Task: estimate the DFT (r2SCAN) result for Sr3Au4In2Ga2 (P-3m1).
Answer: Au 5d orbital occupancy per atom 9.7, occupied Au 5d band center relative to the Fermi level -4.77 eV, In 5s orbital occupancy per atom 1.5, occupied In 5s band center relative to the Fermi level -5.21 eV, In 5p orbital occupancy per atom 2.1 and occupied In 5p band center relative to the Fermi level -2.89 eV

Q: What does DFT (r2SCAN) give for Cd3Al2Si3O12 garnet?
A: The Cd 4d orbital occupancy per atom is 9.9, the normalized first moment of the occupied Cd 4d projected density of states about the VBM is -6.08 eV, the Al 3p orbital occupancy per atom is 0.7, the normalized first moment of the occupied Al 3p projected density of states about the VBM is -4.72 eV, the Si 3p orbital occupancy per atom is 0.9 and the normalized first moment of the occupied Si 3p projected density of states about the VBM is -4.37 eV.

Task: estimate the DFT (r2SCAN) result for YZr2Al6 (P6/mmm).
Answer: Y 4d orbital occupancy per atom 2.5, occupied Y 4d band center relative to the Fermi level -2.45 eV, Zr 4d orbital occupancy per atom 3.3, occupied Zr 4d band center relative to the Fermi level -2.24 eV, Al 3p orbital occupancy per atom 2.2 and occupied Al 3p band center relative to the Fermi level -3.41 eV

Task: estimate the DFT (r2SCAN) result for Mg2Cu3Ge (R-3m).
Answer: Cu 3d orbital occupancy per atom 9.8, occupied Cu 3d band center relative to the Fermi level -3.59 eV, Ge 4s orbital occupancy per atom 1.6, occupied Ge 4s band center relative to the Fermi level -9.51 eV, Ge 4p orbital occupancy per atom 3.8 and occupied Ge 4p band center relative to the Fermi level -4.17 eV

Q: What does DFT (r2SCAN) give for Pd2CuGa (I4/mmm)?
A: The Ga 4p orbital occupancy per atom is 2.2 and the occupied Ga 4p band center relative to the Fermi level is -4.11 eV.

Task: estimate the r2SCAN+rVV10 result for Cs2CuNbSe4 (Fddd).
Answer: Cs 5p orbital occupancy per atom 6.0, normalized first moment of the occupied Cs 5p projected density of states about the VBM -8.16 eV, Cu 3d orbital occupancy per atom 9.7, normalized first moment of the occupied Cu 3d projected density of states about the VBM -1.84 eV, Nb 4d orbital occupancy per atom 4.0 and Se 4p orbital occupancy per atom 4.7

Q: What does r2SCAN+rVV10 give for C21H13ClO (P-1)?
A: The Cl 3p orbital occupancy per atom is 5.1 and the normalized first moment of the occupied Cl 3p projected density of states about the VBM is -3.61 eV.

Task: estimate the DFT (r2SCAN) result for BaAg2TiF8 (P2/m).
Answer: Ag 4d orbital occupancy per atom 9.9, normalized first moment of the occupied Ag 4d projected density of states about the VBM -1.06 eV, Ba 5p orbital occupancy per atom 5.9, normalized first moment of the occupied Ba 5p projected density of states about the VBM -10.93 eV, Ti 3d orbital occupancy per atom 1.7 and normalized first moment of the occupied Ti 3d projected density of states about the VBM -5.65 eV